K2AuBr2Cl2 (Cmmm) was studied in HISS+SOC (remark: without LO-TO splitting), where its highest-frequency Γ mode without LO–TO splitting equals 277 1/cm. monoclinic BaIn$_2$TeSe$_3$ (C2) (under biaxial strain of -3% in the (100) plane, other dimensions fixed) was studied in DFT (r2SCAN) (remark: without LO-TO splitting), where its highest-frequency Γ mode without LO–TO splitting equals 236 1/cm. Within DFT-PBEsol, cubic MgRuIrGa (F$\bar{4}$3m) (remark: without LO-TO splitting) is found to have a highest-frequency Γ mode without LO–TO splitting of 345 1/cm. Within MACE-MPA-0 (machine-learned potential), cubic MgLa$_3$N (Pm$\bar{3}$m) (remark: without LO-TO splitting) is found to have a highest-frequency Γ mode without LO–TO splitting of 153 1/cm. trigonal ScAuS$_2$ (P3m1) was studied in DFT (r2SCAN) (remark: without LO-TO splitting), where its highest-frequency Γ mode without LO–TO splitting equals 386 1/cm. Within MACE-MPA-0 (machine-learned potential), tetragonal NbMo$_4$Pt$_2$Al (P$\bar{4}$m2) (remark: without LO-TO splitting) is found to have a highest-frequency Γ mode without LO–TO splitting of 359 1/cm. Within SevenNet-l3i5 (machine-learned potential), kesterite-type Cu$_2$ZnGeTe$_4$ (uniaxially strained by -1% along [100]) (remark: without LO-TO splitting) is found to have a highest-frequency Γ mode without LO–TO splitting of 210 1/cm. Within DFT-PBEsol, tetragonal dinickel boride (Ni$_2$B) (I4/mcm) ((001)-plane biaxial strain: +1%) (remark: without LO-TO splitting) is found to have a highest-frequency Γ mode without LO–TO splitting of 482 1/cm. Within optB88-vdW, B2 RuAl (Pm-3m) (+1.5% shear strain between [001] and [110]) (remark: without LO-TO splitting) is found to have a highest-frequency Γ mode without LO–TO splitting of 305 1/cm. Within DFT-PBEsol, double perovskite strontium aluminum tantalate (Fm$\bar{3}$m) (remark: without LO-TO splitting) is found to have a highest-frequency Γ mode without LO–TO splitting of 858 1/cm. β-molybdenum digermanide was studied in WC (remark: without LO-TO splitting), where its highest-frequency Γ mode without LO–TO splitting equals 273 1/cm. Within DFT (r2SCAN), Heusler FeCo$_2$Ga (uniaxially strained by -1.5% along [111]) (remark: without LO-TO splitting) is found to have a highest-frequency Γ mode without LO–TO splitting of 286 1/cm.